{"compound": "wurtzite AlN", "space_group": "P63mc", "system": "O on N's site next to Zr on Al's site, charge +1, spin 1/2, about Cs symmetry, nucleus: N with 4 Al at 1.90 to 2.00 Å and 1 Zr at 2.69 Å, 2.69 Å from the atom with the most spin", "method": "DD-PBE0 on HSE06 geometries", "isotropic part of the nitrogen-14 hyperfine tensor [MHz]": 2.82, "¹⁴N dipolar HFCC A_dip (A∥ = A_iso + 2A_dip) [MHz]": 0.90, "quadrupolar coupling constant C_Q for nitrogen-14 [MHz]": 0.77, "spin-up minus spin-down electron count in the atom's Voronoi cell [electrons]": 0.026}
{"compound": "wurtzite GaN", "space_group": "P63mc", "system": "Sn on Ga's site next to interstitial H, charge +1, spin 1/2, about Cs symmetry, nucleus: N with 3 Ga at 1.95 to 1.97 Å and 1 Sn at 2.08 Å, 2.08 Å from the atom with the most spin", "method": "DD-PBE0 on HSE06 geometries", "remark": "this charge is never the stable one", "isotropic part of the nitrogen-14 hyperfine tensor [MHz]": 35.2, "¹⁴N dipolar HFCC A_dip (A∥ = A_iso + 2A_dip) [MHz]": 6.41, "quadrupolar coupling constant C_Q for nitrogen-14 [MHz]": 0.53, "spin-up minus spin-down electron count in the atom's Voronoi cell [electrons]": 0.126}